Computed values

| compound | symmetry | method | largest instantaneous local magnetic moment along one axis from DMFT [μB] | largest long-lived local moment along one axis in paramagnetic DMFT [μB] | theoretical energy gap of the paramagnetic state from dynamical mean-field theory [eV] |
|---|---|---|---|---|---|
| tetragonal Mg4VO5 | I4/m | r2SCAN+DMFT at 600 K, paramagnetic | 2.99 | 2.92 | 3.91 |